amorphous InGaZnO4 (a-InGaZnO4), Zn atom (with a share of the trapped electrons; neighbours O at 2.08, 2.08, 2.08 and 2.30 Å; nearest metal Zn at 2.53 Å; 1.79 Å from the defect) at an O vacancy holding one H (charge -1; as H on metal; the missing O was bonded to 3 In and 1 Zn; nearest metals Zn at 1.5 Å, Zn at 1.7 Å, Zn at 1.8 Å, Zn at 2.4 Å and Zn at 3.2 Å) / HSE06 on r2SCAN geometries (remark: such values missed their lab check; a learned potential made the glass; metals trap two of the electrons, and in HSE06 such forms are almost never as stable as charge +1; includes a lasting rearrangement of the glass) / QCC C_Q for Zn-67 14.3 MHz / EFG tensor asymmetry 0.20